{"formula": "gas-phase dissociation In(CH2tBu)Cl2⁻ → In(CH2tBu)Cl + Cl⁻", "xc": "ωB97M-V//ωB97X-D3(BJ)", "remark": "not checked against measurements", "reaction energy for dissociation at 0 K [eV]": 2.00}
{"formula": "amorphous HfO2 with 6.7 F per nm²", "case": "reaction Hf(OCH3)2* + 2 F* → Hf vacancy + HfF2(OCH3)2(g) at a top Hf atom (originally bonded to 5 F and 1 O), 1.19 nm² cell", "xc": "HSE06-D3(BJ)//r2SCAN+rVV10", "remark": "not checked against measurements; one patch of a glass that a learned potential made; the surface is metastable, as it has a lower form", "ΔE_des of the etch product [eV]": 4.72}
{"formula": "reaction Hf(HI)N* → HfN* + HI* on Hf/N-terminated HfN(100)", "xc": "RPBE//rev-vdW-DF2", "remark": "the program warned about an electronic state; freeing the products takes more than this barrier; the saddle is mainly another motion than the bond's breaking; a reactant or product has no intact minimum", "forward activation barrier from the adsorbed reactant [eV]": 0.22}
{"formula": "2H-molybdenum disulfide", "sg": "#194", "case": "point defect F_S", "xc": "HSE06", "remark": "this method missed its lab check on levels", "zero-phonon line energy E_ZPL for capture of an electron by the defect with charge +1 [eV]": 0.94, "lattice relaxation energy for electron capture by the +1 charge state [eV]": 0.35, "average phonon energy ⟨ħω⟩ for electron trapping at a defect of charge +1 [meV]": 24, "Huang–Rhys factor S (lower bound, electron capture, q = +1)": 14.6, "classical barrier height E_b for radiationless electron capture at defect charge +1 [eV]": 0.25, "vertical emission energy for radiative electron capture by the +1 state [eV]": 0.59}
{"formula": "amorphous SiO2 with 4.1 OH per nm²", "case": "reaction O-H* + GeCl4 → O-GeCl3* + HCl, 1.45 nm² cell, gas at 10 Pa", "xc": "transition-state theory on ωB97M-V//r2SCAN+rVV10", "remark": "r2SCAN+rVV10 missed its lab check on sticking probabilities; a higher saddle may lie on the way; one patch of a glass that a learned potential made; the slab has a lower form", "log10 of the reverse rate constant in s⁻¹ at 250 °C": 4.7, "base-10 logarithm of the reactive sticking coefficient, 250 °C": -9.3}
{"formula": "reaction W(Cp)* → W* + (Cp)* on W(110)", "xc": "RPBE//rev-vdW-DF2", "remark": "this method puts whole depositions too far uphill", "surface reaction energy ΔE, each adsorbate in its own cell [eV]": 0.57}
{"formula": "silicon (100) surface, 2×1 dimer reconstruction, with one hydrogen atom on each dimer atom", "case": "tricarbonyl(trimethylenemethane)ruthenium adsorbed on a full inhibitor layer of butylphosphonic acid (bound by BuPO3H2 + H* → PC4H10O3* + H2; 5.1 per nm²), 1.18 nm² slab cell, gas phase at 10 Pa", "xc": "transition-state theory on optB88-vdW//r2SCAN+rVV10", "remark": "not checked against measurements; with estimated vibrations", "log10 of the equilibrium fractional coverage by the intact molecule at 250 °C, ignoring reactions": -7.5}
{"formula": "HZO (HfZrO4)", "sg": "#65", "case": "point defect Al_i", "xc": "r2SCAN", "remark": "this charge state isn't settled", "Al–O nearest-neighbour bond length for charge +2 [Å]": 1.80, "Al–O nearest-neighbour bond length for charge 0 [Å]": 1.79}
{"formula": "Si0.5Ge0.5(100), with OH on each dimer's Si and H on its Ge, on alternate sides of the row", "case": "reaction O-H* + HfCl4 → O-HfCl3* + HCl (first ligand exchange), lateral cell area of 1.22 nm²", "xc": "transition-state theory on HSE06-D3(BJ)//r2SCAN+rVV10", "remark": "r2SCAN+rVV10 missed its lab check on barriers; one random arrangement of the alloy", "log10 k (s⁻¹) for barrier crossing from the adsorbed state, 100 °C": 4.2, "log10 k (s⁻¹) for barrier crossing from the adsorbed state, 200 °C": 6.0, "log10 k (s⁻¹) for barrier crossing from the adsorbed state, 300 °C": 7.2, "log10 k (s⁻¹) for barrier crossing from the adsorbed state, 400 °C": 8.0}
{"formula": "wurtzite Al0.67Sc0.33N with Ca on 2.08% of the cation sites and O on 2.08% of the anion sites", "case": "zero pressure, one Al31Sc16CaN47O SQS, single-domain state", "xc": "HSE06", "remark": "not checked against measurements", "piezoelectric stress coefficient e33 [C/m2]": 2.70, "piezoelectric stress coefficient e31 [C/m2]": -0.74, "piezoelectric stress coefficient e15 [C/m2]": -0.24, "substrate-clamped piezoelectric coefficient (e31,f) [C/m2]": -2.59}
{"formula": "parallel bilayer of H-MoTe2 with its upper layer shifted 5/12 of the cell's long diagonal from AbA AbA stacking", "case": "under a vertical pressure of 8 GPa, sites lettered from the bottom, anions in capitals, AbA BcB is at 1/3", "xc": "r2SCAN+rVV10", "remark": "not checked against measurements", "generalised stacking-fault enthalpy measured from the AbA BcB registry [meV per unit cell]": 46.51, "van der Waals gap (distance between facing atomic planes) [Å]": 2.977, "out-of-plane potential difference (top minus bottom, in vacuum) [mV]": -92.4}
{"formula": "elementary step CH2CH(CH)O* + * → CH2CH(C)O* + H* on Mo(321)", "xc": "optB88-vdW//rev-vdW-DF2", "remark": "not checked against measurements", "surface reaction energy ΔE, each adsorbate in its own cell [eV]": -0.65}
{"formula": "clean RuAl(110)", "case": "surface Ru atom (bonded to 6 Al and 4 Ru, and to N of the adsorbate; 0.2 Å above the adsorbate-free surface's top heavy atom) beside intact adsorbed MeNH2, adsorbed at a surface density of 1.00 × 10¹⁴ per cm²", "xc": "r2SCAN+rVV10", "minimum bond distance r_min(Ru–Al) [Å]": 2.58, "longest Ru–Al bond length [Å]": 2.67, "shortest Ru–Ru bond length [Å]": 3.00, "largest bond length d(Ru–Ru) [Å]": 3.08, "Ru(surface)-N(adsorbate) bond distance [Å]": 2.22}
{"formula": "Fe interstitial inside the layer of free-standing monolayer 2H-WSe2", "xc": "rev-vdW-DF2", "remark": "the same atoms are lower as another defect; not checked against measurements", "binding energy of the free neutral atom to the sheet (positive if bound) [eV]": 1.48}
{"formula": "bare Cu(111)", "case": "intact adsorbed BBr3, coverage 1.14 per nm²", "xc": "r2SCAN on r2SCAN+rVV10 geometries", "remark": "at best metastable, as a reacted form is lower", "work function after adsorption [eV]": 4.70}
{"formula": "Mo-terminated A15 Mo3Si(001) / 7 O atoms per nm² / Mo2Si-terminated A15 Mo3Si(001) junction", "case": "bottom layer named first, in-plane close-packed directions parallel", "xc": "PBEsol + Landauer transport", "remark": "the same calculation in r2SCAN missed its lab check on sharp joins of pure metals; an idealized interface; may not be converged", "area-specific resistance [fΩ m²]": 1.51, "mean electron reflection probability [%]": 54.6, "Landauer conductance per unit area [×10¹⁵ S/m²]": 0.3614}